Computed values

Crystal  System  Theory  Remark  Bader atomic charge Q of the attacked germanium centre [e]  Partial charge (Bader) on the leaving Ge [e]  net Bader charge on the reacting molecule's S [e]  Atoms-in-molecules (AIM) net charge of the transferred hydrogen [e]
amorphous-phase GeSe  reaction Ge-Ge + H2S → Ge-SH + H-Ge of one molecule with one Ge-Ge bond, at one 2.5 Å bond picked for a low product and as typical, with the attacked Ge bonded to 3 Se and 1 Ge, and the leaving Ge to 4 Ge at angles of 82°, 107° and 112° to the bond, in the product  r2SCAN+rVV10  a learned potential made the glass  1.08  0.37  -0.44  -0.30